Formula & Space group & System & Functional & Remark & Surface energy [J/m2] \\
\hline
MgBe3C2 & P63mc & (10-10) surface & r2SCAN & - & 1.87 \\
Cu6Rb7O13 & Cmcm, orthorhombic & (011) face & r2SCAN+U & - & 0.24 \\
Sn2In2BaSb2 & R-3m, rhombohedral & (01-18) face & r2SCAN & perhaps lowered by a distortion & 0.50 \\
Fe6TaP4 & P-6m2, hexagonal & (10-11) face & r2SCAN & - & 1.83 \\
Zn3TeSe2 & Imm2 & (310) surface & r2SCAN+rVV10 & - & 0.64 \\
BeCo2 & I4/mcm, tetragonal & (112) face & PBEsol & - & 2.87 \\
GdCo & I41/amd & (103) surface & r2SCAN & - & 1.42 \\
AlPt3O2 & P-3m1, trigonal & (10-10) face & r2SCAN & - & 1.68 \\
NiAs-type MnO & P63/mmc, hexagonal & (10-10) face & r2SCAN+U & - & 1.07 \\
MgMn3Te6 & P-31c & (2-1-11) surface & r2SCAN & - & 0.31 \\
PtPdMn2 & Cmmm, orthorhombic & (131) face & r2SCAN & - & 1.93 \\
Zn3Hf & Fm-3m, cubic & (111) face & r2SCAN & - & 1.09 \\
Bi3In3Na2 & P3m1, trigonal & (0001) face & r2SCAN & - & 0.26 \\
NiTh5N4 & Cmcm & (101) surface, no spin & r2SCAN & - & 1.29 \\
TcTi3O8 & C222, orthorhombic & (011) face & r2SCAN & - & 1.07 \\
Re2IrRhCu2S8 & I-42m, tetragonal & (110) face & r2SCAN & may be polar & 1.05 \\
NO2 & P-1, triclinic & (1-11) face & r2SCAN+rVV10 & - & 0.16 \\
GeSe2S & Pna21 & (011) surface & r2SCAN & - & 0.31 \\
Zr2Mn2YLi3N6 & P3m1, trigonal & (0001) face & r2SCAN & may be polar & 0.76 \\
AuAs2P & I-42d & (103) surface & r2SCAN+rVV10 & - & 0.50 \\
AsTeBr & F-43m, cubic & (331) face & r2SCAN+rVV10 & - & 0.26 \\
TiW4Si3 & I4/mcm & (321) surface & r2SCAN & - & 2.54 \\
AlRbSiTe4 & I222, orthorhombic & (010) face & r2SCAN & - & 0.10 \\
Ca4ScAsS4 & P4/nmm & (001) surface & r2SCAN & - & 0.49 \\
Co3Mn2VB3 & Pmma, orthorhombic & (201) face & r2SCAN & - & 3.03 \\
AgTlS2 & I-4m2, tetragonal & (101) face & r2SCAN & - & 0.22 \\
Na7VO6 & P213 & (111) surface & r2SCAN & may be polar & 0.62 \\
LiIn4GeBi3 & P-43m, cubic & (110) face & r2SCAN+rVV10 & - & 0.59 \\
RhFe3Y2Ge4 & P-4m2, tetragonal & (104) face, no spin & PBEsol & - & 1.68 \\
FeNaO2 & P213, cubic & (111) face & r2SCAN & perhaps lowered by a distortion & 0.75 \\
Ta2CoO7 & I-4m2, tetragonal & (211) face & r2SCAN & - & 0.93 \\
SnIn10S14 & Pm, monoclinic & (101) face & r2SCAN+rVV10 & - & 0.50 \\